Simulation summary

When the aqueous cleavage of the V-O bond of VO(OH)2-OVO(OH)2 (a cluster model of V2O5) by HF (3 further explicit waters, etchant at 1 mol/L, a path on which the metal first binds the new group) is calculated with PBE0-D3(BJ)/SMD//B3LYP-D4 (remark: this method missed its lab check; includes the metal's uptake of water; the metal may hold too few waters; forms with a further bridge, which can be much lower, were left out), the reactant-complex free energy at 25 °C, referenced to the free reactants is 25.6 kJ/mol, the G$_{rel}$ of the 1st intermediate (intact bond, new metal-bound group other than H2O, T = 25 °C, referenced to separated reactants) is -8.9 kJ/mol, the ΔG of TS2 vs. separated reactants (H transfer, 25 °C) is 31.9 kJ/mol, the G(INT2) − G(separated reactants) at 25 °C (bond intact, new non-aqua ligand on the metal) is 30.5 kJ/mol and the Gibbs free energy change from the isolated reactants to transition state 3 (vanadium–oxygen bond scission) at 25 °C is 48.8 kJ/mol. When the wet-etch step in which aqueous OH⁻ breaks the Ti-O bond of the TiO$_{2}$ cluster model Ti(OH)$_{3}$-OTi(OH)$_{3}$ (hydrolytic pathway, 1 M etchant, 6 added explicit waters) is calculated with PBE0-D3(BJ)/SMD//B3LYP-D4 (remark: this method missed its lab check; includes the metal's uptake of water; the metal may hold too few waters; forms with a further bridge, which can be much lower, were left out), the reactant-complex free energy at 25 °C, referenced to the free reactants is -54.0 kJ/mol, the transition-state Gibbs energy with respect to the separated reactants (Ti–O scission, 25 °C) is -9.9 kJ/mol and the free energy of the product complex with respect to the isolated reactants at 25 °C is -27.3 kJ/mol. When the aqueous oxidation of the Si-Sb bond of SiH2(OH)-SbH2 (a cluster model of antimony-doped silicon) by H2SO5 (3 further explicit waters, etchant at 1 mol/L, its parts already together, one-step oxidation) is calculated with LC-ωPBE-D3(BJ)/SMD//B3LYP-D4 (remark: this method missed its lab check), the reactant-complex free energy at 25 °C, referenced to the free reactants is 12.2 kJ/mol, the Gibbs free energy of activation from the separated reactants, Si–O and Sb–O forming, Si–Sb and O–O breaking, 2 H transferred, T = 25 °C is 65.6 kJ/mol and the free energy of the product complex with respect to the isolated reactants at 25 °C is -437.2 kJ/mol. When the aqueous oxidation of the Si-Ge bond of Si(OH)-Ge at a corner of a ten-atom cage cut from silicon and capped with H, as on a (111) face, with Si elsewhere (a cluster model of SiGe) by H2O2 (stepwise oxidation mechanism, 3 additional explicit waters, etchant concentration 1 mol/L) is calculated with PBE0-D3(BJ)/SMD//B3LYP-D4 (remark: this method missed its lab check), the reactant-complex free energy at 25 °C, referenced to the free reactants is 15.0 kJ/mol, the ΔG of the first intermediate (adduct) vs. separated reactants at 25 °C is 73.6 kJ/mol, the ΔG of TS2 vs. separated reactants (H transfer, 25 °C) is 76.6 kJ/mol, the relative Gibbs energy of the adduct INT2 (25 °C, separated reactants as zero) is 72.3 kJ/mol, the Gibbs energy of the third transition state relative to the separated reactants (Ge-O forms, Si-Ge breaks, O-O breaks and 3 H transfers, 25 °C) is 83.1 kJ/mol and the free energy of the product complex with respect to the isolated reactants at 25 °C is -397.1 kJ/mol. When the aqueous oxidation of the Si-Ge bond of Si(OH)-Ge at a corner of a ten-atom cage cut from silicon and capped with H, as on a (111) face, with Si elsewhere (a cluster model of SiGe) by peracetic acid (3 further explicit waters, etchant at 1 mol/L, multistep oxidation) is calculated with ωB97M-V/SMD//B3LYP-D4 (remark: this method missed its lab check), the reactant-complex free energy at 25 °C, referenced to the free reactants is 16.5 kJ/mol, the ΔG‡(TS1) vs. separated reactants (Si–O formation + H transfer, 25 °C) is 70.8 kJ/mol, the ΔG of the adduct intermediate with respect to the separate reactants at 25 °C is 66.0 kJ/mol, the G(TS2) − G(separated reactants) at 25 °C (TS2: Ge–O formation, Si–Ge and O–O cleavage) is 88.0 kJ/mol and the free energy of the product complex with respect to the isolated reactants at 25 °C is -420.5 kJ/mol. We ran ωB97M-V/C-PCM//B3LYP-D4 on the aqueous cleavage of the Ti-O bond of Ti(OSiH3)2(OH)-OSiH3 (a cluster model of a silicate of Ti) by HF with H3O⁺ (3 further explicit waters, etchant at 1 mol/L, its parts already together, a path on which the metal first binds the new group) (remark: this method missed its lab check; includes the metal's uptake of water; the metal may hold too few waters; forms with a further bridge, which can be much lower, were left out) and found that its reactant-complex free energy at 25 °C, referenced to the free reactants is -14.4 kJ/mol, its ΔG‡(TS1) vs. separated reactants (Ti–F formation + H transfer, 25 °C) is 6.6 kJ/mol, its G$_{rel}$ of the 1st intermediate (intact bond, new metal-bound group other than H2O, T = 25 °C, referenced to separated reactants) is -16.0 kJ/mol, its G(INT2) − G(separated reactants) at 25 °C (bond intact, new non-aqua ligand on the metal) is -36.5 kJ/mol, its Gibbs free energy change from the isolated reactants to transition state 3 (titanium–oxygen bond scission) at 25 °C is 0.7 kJ/mol and its free energy of the product complex with respect to the isolated reactants at 25 °C is -43.2 kJ/mol. When the aqueous oxidation of the Si-Si bond of SiH2-SiH2 in the ring SiH2(SiH2)4 (a cluster model of amorphous silicon) by peracetic acid (stepwise oxidation mechanism, 3 additional explicit waters, etchant concentration 1 mol/L) is calculated with LC-ωPBE-D3(BJ)/SMD//B3LYP-D4 (remark: this method missed its lab check), the reactant-complex free energy at 25 °C, referenced to the free reactants is 21.1 kJ/mol, the ΔG of the adduct intermediate with respect to the separate reactants at 25 °C is 100.6 kJ/mol, the free energy of the second transition state (Si–O bond forming, Si–Si and O–O bonds breaking, hydrogen transfer) with respect to the isolated reactants at 25 °C is 122.0 kJ/mol and the free energy of the product complex with respect to the isolated reactants at 25 °C is -464.9 kJ/mol. We ran ωB97M-V/C-PCM//B3LYP-D4 on Si–Si bond cleavage in the silicon cluster model SiH$_{3}$-SiH$_{3}$ by HF in water (2 additional explicit H₂O, etchant at 1 mol L⁻¹, associative reaction path) (remark: this method missed its lab check) and found that its reactant-complex free energy at 25 °C, referenced to the free reactants is 33.8 kJ/mol, its G(TS1) − ΣG(isolated reactants) at 25 °C (Si–F bond formation and 2 H transfers) is 137.0 kJ/mol, its ΔG of the adduct intermediate with respect to the separate reactants at 25 °C is 131.6 kJ/mol, its G$_{TS2}$ − ΣG(isolated reactants) at 25 °C (cleavage of the Si–Si bond and transfer of H) is 135.1 kJ/mol and its free energy of the product complex with respect to the isolated reactants at 25 °C is -65.0 kJ/mol. We ran LC-ωPBE-D3(BJ)/SMD//B3LYP-D4 on the aqueous cleavage of the Ge-Si bond of Ge(OH)-Si at a corner of a ten-atom cage cut from silicon and capped with H, as on a (111) face, with Si elsewhere (a cluster model of SiGe) by water (3 further explicit waters, in pure water, direct path with no adduct) (remark: this method missed its lab check) and found that its reactant-complex free energy at 25 °C, referenced to the free reactants is 11.4 kJ/mol, its Gibbs free energy of the transition state (Ge–O formation, Ge–Si cleavage and H transfer) relative to the separated reactants at 25 °C is 165.3 kJ/mol and its free energy of the product complex with respect to the isolated reactants at 25 °C is 23.7 kJ/mol. When the aqueous oxidation of the Si-Si bond of Si(OH)3-SiH2PH2 (a cluster model of phosphorus-doped silicon) by peracetic acid (stepwise oxidation mechanism, 3 additional explicit waters, etchant concentration 1 mol/L) is calculated with PBE0-D3(BJ)/SMD//B3LYP-D4 (remark: this method missed its lab check), the reactant-complex free energy at 25 °C, referenced to the free reactants is 12.6 kJ/mol, the ΔG‡(TS1) vs. separated reactants (Si–O formation + H transfer, 25 °C) is 75.0 kJ/mol, the ΔG of the first intermediate (adduct) vs. separated reactants at 25 °C is 57.5 kJ/mol, the relative Gibbs energy of the adduct INT2 (25 °C, separated reactants as zero) is 44.8 kJ/mol, the G$_{rel}$(TS3) referenced to separated reactants, Si-O bond making, Si-Si and O-O bond breaking plus H transfer, 25 °C is 59.1 kJ/mol and the free energy of the product complex with respect to the isolated reactants at 25 °C is -515.9 kJ/mol. When the aqueous cleavage of the Ge-Si bond of Ge(SiH3)(OH)2-SiH3 (a cluster model of SiGe) by OH⁻ (1 further explicit water, etchant at 1 mol/L, associative path) is calculated with PBE0-D3(BJ)/SMD//B3LYP-D4 (remark: this method missed its lab check; with so few waters the separated reactants lie too high, so the etchant seems too reactive), the reactant-complex free energy at 25 °C, referenced to the free reactants is -14.1 kJ/mol, the ΔG‡(TS1) vs. separated reactants (Ge–O formation + H transfer, 25 °C) is 10.8 kJ/mol, the ΔG of the first intermediate (adduct) vs. separated reactants at 25 °C is 6.0 kJ/mol, the free energy of the second transition state (Ge–Si bond breaking) relative to the isolated reactants at 25 °C is 50.8 kJ/mol, the ΔG of the second intermediate vs. separated reactants (bond broken, new group bound to the center, 25 °C) is 40.3 kJ/mol and the Gibbs free energy of TS3 (H transfer) relative to the separated reactants at 25 °C is 47.4 kJ/mol. We ran PBE0-D3(BJ)/SMD//B3LYP-D4 on the wet-etch step in which aqueous HF$_{2}$⁻ breaks the Ta-O bond of the Ta$_{2}$O$_{5}$ cluster model TaO(OH)$_{2}$-OTaO(OH)$_{2}$ (1 further explicit water, etchant at 1 M, pathway in which the metal is attacked first by the new group) (remark: this method missed its lab check; includes the metal's uptake of water; the metal may hold too few waters; with so few waters the separated reactants lie too high, so the etchant seems too reactive; forms with a further bridge, which can be much lower, were left out) and found that its reactant-complex free energy at 25 °C, referenced to the free reactants is -13.0 kJ/mol, its relative Gibbs energy of TS1 (Ta-F formation, 25 °C, separated reactants taken as zero) is -6.8 kJ/mol, its G$_{rel}$ of the 1st intermediate (intact bond, new metal-bound group other than H2O, T = 25 °C, referenced to separated reactants) is -66.9 kJ/mol, its Gibbs free energy of TS2 (Ta–F bond formation with H transfer) relative to the separated reactants at 25 °C is -40.0 kJ/mol, its G(INT2) − G(separated reactants) at 25 °C (bond intact, new non-aqua ligand on the metal) is -104.0 kJ/mol and its Gibbs free energy change from the isolated reactants to transition state 3 (tantalum–oxygen bond scission) at 25 °C is -50.9 kJ/mol.